Simulation summary

* Si(001)-(2×1) with all other surface sites capped by H, reaction SiH3Cl(g) → SiH3* + Cl* (dissociative adsorption) at the two atoms of one dimer (bare Si and bare Si), A = 2.36 nm² per surface cell: HSE06-D3(BJ)//r²SCAN+rVV10 with a ωB97M-V cluster correction (remark: r2SCAN+rVV10 missed its lab check on barriers) activation barrier (from the adsorbed state) 0.31 eV, transition-state energy (relative to the separated reactants) -0.31 eV, reverse barrier 2.22 eV, overall barrier (largest rise from any state to a later one) 0.31 eV
* amorphous SiO2 with 4.1 OH per 100 Å² of surface, reaction O-H* + Hf(MeCp)2Me(OMe) → O-Hf(MeCp)2Me* + MeOH (Hf(MeCp)2Me(OMe) = methoxo(methyl)bis(methylcyclopentadienyl)hafnium), A = 1.45 nm² per cell: optB88-vdW//r²SCAN+rVV10 (remark: r2SCAN+rVV10 missed its lab check on barriers; one patch of a glass that a learned potential made; the reference surface relaxed to a lower form; the slab has a lower form) activation barrier (from the adsorbed state) 0.68 eV, transition-state energy (relative to the separated reactants) -1.17 eV